Calculated properties

Task: estimate the LDA (VWN) result for the (110) surface of RuFe2Ni [P4/mmm] (4.2 Å film).
Answer: theoretical electronic band gap 0.00 eV